First-principles data

With HSE06+D3(BJ), we obtain for an O dangling bond (backed by one Si) with added H near the interface of amorphous SiO2 on monolayer MoS2 (0.5 Å into the amorphous SiO2 from interface 1) (remark: one site in one model; a lower structure may be missing; this method missed its lab check) a binding energy (positive if bound) relative to interstitial H 5.1 Å into the amorphous SiO2 (Fermi level at the CBM of monolayer MoS2) of 2.93 eV.